Calculated properties

crystal; space group; case; method; remark; result
AlScYLaO6; R3; -; PET-MAD-S 1.6 (machine-learned potential); -; volume 11.8 Å³ per atom
Li2VNbO6; R3; -; PET-OMat-S (machine-learned potential); -; volume 10.4 Å³ per atom
CdBe3O4; Pm; -; LDA; -; formation energy -2.38 eV per atom
Mo3W; C2/m; R-3m order; TPSS; doubtful: it includes the strain energy of another functional's geometry; energy relative to the P2/m order 0.070 meV/atom
Ti4AlGeC2; P-6m2; +2.4% biaxial strain in the (0001) plane, other dimensions held; PBE; -; "density of states within about 0.2 eV of the Fermi level 0.396 states/eV per atom; energy relative to the unstrained cell 16.89 meV/atom; mean in-plane stress, positive in tension 8.020 GPa"
ZnCdO2; P3m1; +4.5% biaxial strain in the (0001) plane, other dimensions held; r2SCAN; -; "mean distance to the nearest neighbour 2.089 Å; shortest distance from Zn to its first shell of neighbours 1.985 Å; longest distance from Zn to its first shell of neighbours 2.121 Å"
Ti3SrBa2O9; P4mm; -; HSE06; -; calculated smallest direct gap 3.707 eV
ZrGePbO6; P2; -; PET-OMAD-S+D3(BJ) (machine-learned potential); -; volume 21.7 Å³ per atom